crystal  system  theory  remark  result
CH3CH2I(ads) on O-precovered Mo(110) with an O areal density of 10.7 × 10^14 cm⁻²  surface cell area 1.12 nm²  rev-vdW-DF2  the layer has a lower arrangement that the search missed  Bader net charge Q_ads 0.19 e; Δφ on adsorption -1.14 eV; largest harmonic frequency of the adsorbed species 3077 cm⁻¹
amorphous indium-zinc oxide (1:1 In:Zn)  O atom (bonded to 1 In and 3 Zn; 3.16 Å from the defect) at interstitial H (charge -1; as H on metal; nearest metals In at 1.8 Å, Zn at 2.6 Å, In at 3.1 Å, Zn at 3.1 Å and Zn at 3.1 Å)  HSE06 on r2SCAN geometries  such values missed their lab check; a learned potential made the glass; usually not the lowest form at this charge  ¹⁷O C_Q -2.79 MHz
a-InGaZnO4 surface at a coverage of 6.9 OH/nm²  band of the rock of CH3 bonded to C (mixed with the twist of CH2 bonded to C and Zn; the lower in wavenumber of 2 such; 2 modes per cell) at the reacting site after the step O-H* + ZnEt2 → O-ZnEt* + C2H6, cell area 1.2 nm²  r2SCAN+rVV10  one small patch, and a learned potential made the glass; noisy force constants; the product may have lower forms  participation of the named motion in the band 46 %
aqueous etching reaction in which HF acts with HCl to split the Si–N bond of Si(OH)2F-NHSiH3 (a model cluster for Si3N4)  associative route in 1 M pre-associated etchant with 3 extra explicit solvent waters  ωB97M-V/SMD//B3LYP-D4  this method missed its lab check; the change with temperature is unreliable; ωB97M-V's Si-N barriers are far below those from measured etch rates  overall free-energy barrier ΔG‡ (80 °C, largest climb from the reactants or any earlier minimum) 40.4 kJ mol⁻¹; per-bond log10 TST rate (rate in s⁻¹) for 1 M preassociated etchant at T = 80 °C 6.9